{"compound": "Cl substituting for Si at the coincidence interface of tetragonal MoSi2(110) with O-terminated α-quartz SiO2(0001)", "system": "one solute atom per 1.59 nm², matched at 9:7 surface cells, rotated by 19°, SiO2 strained by 4.4% and 4%", "method": "r2SCAN", "remark": "not checked against measurements; an idealized interface, with no sites tried inside the SiO2; the partner has distorted; the fracture surfaces are metastable; the conductor would break within itself first; the bare oxygen-rich face may have a lower form", "fracture-surface segregation energy of a substitutional solute relative to bulk MoSi2, solute on the MoSi2 side (negative if bound) [eV]": -6.40}